crystal	symmetry	system	theory	result
orthorhombic ordered Ge0.25Si0.75	Pmn21, #31	+0.75% isotropic strain within the (001) plane	Tersoff (force field)	lowest ω_opt(Γ) (< 0 if imaginary) 134.3 cm⁻¹
orthorhombic PtSi	Pnma	at 12 GPa	GGA-PBEsol	lowest ω_opt(Γ) (< 0 if imaginary) 35.01 cm⁻¹
rhombohedral GeN2Zn	R3m, #160	-	PET-OMat-S (machine-learned potential)	lowest ω_opt(Γ) (< 0 if imaginary) 122.2 cm⁻¹
trigonal Ge2PbSi	P3m1, #156	-	MACE-MPA-0 (machine-learned potential)	lowest ω_opt(Γ) (< 0 if imaginary) 30.09 cm⁻¹
tetragonal ordered HgS0.5Se0.5	P-4m2, #115	same cell size and shape as Cd2SSe	GGA-PBEsol	lowest ω_opt(Γ) (< 0 if imaginary) 12.49 cm⁻¹
orthorhombic Co3Cu	Pmmm, #47	-	EAM (force field)	lowest ω_opt(Γ) (< 0 if imaginary) 124.2 cm⁻¹
ZrGeO4	P-4m2	-	MACE-MPA-0 (machine-learned potential)	lowest ω_opt(Γ) (< 0 if imaginary) -68.96 cm⁻¹
orthorhombic Hf2O8SiSn	Cmm2, #35	-	MACE-MPA-0 (machine-learned potential)	lowest ω_opt(Γ) (< 0 if imaginary) 99.76 cm⁻¹
tetragonal AlNbO4	P-4m2, #115	at 20 GPa	GGA-PBE	lowest ω_opt(Γ) (< 0 if imaginary) -92.71 cm⁻¹
orthorhombic ordered Ge0.5Si0.5O2	Cmmm, #65	+3% shear deformation between [001] and [010]	GGA-PBE	lowest ω_opt(Γ) (< 0 if imaginary) 184.4 cm⁻¹; average ε∞ 3.945; static refractive index n(0) averaged over directions 1.986
Ge3SiO8	Cmmm	-	GGA-PBE	lowest ω_opt(Γ) (< 0 if imaginary) 168.9 cm⁻¹; average ε∞ 4.226; static refractive index n(0) averaged over directions 2.056
H2MnO2	-	atomically thin sheet	PW91	lowest ω_opt(Γ) (< 0 if imaginary) 220.9 cm⁻¹
rhombohedral GaMgO4Sc	R3m, #160	-	MACE-MPA-0 (machine-learned potential)	lowest ω_opt(Γ) (< 0 if imaginary) 113.5 cm⁻¹
D019 AlTi3	-	+3.6% shear deformation between [0001] and [1-100]	PET-MAD-S 1.6 (machine-learned potential)	lowest ω_opt(Γ) (< 0 if imaginary) 136.8 cm⁻¹
ordered W0.5Mo0.5Te2	-	atomically thin sheet, biaxial strain ε∥ = +2.4%	GGA-PBEsol	lowest ω_opt(Γ) (< 0 if imaginary) 69.82 cm⁻¹
tetragonal Ni3Ru4	I4/mmm, #139	-	MACE-MPA-0 (machine-learned potential)	lowest ω_opt(Γ) (< 0 if imaginary) 75.49 cm⁻¹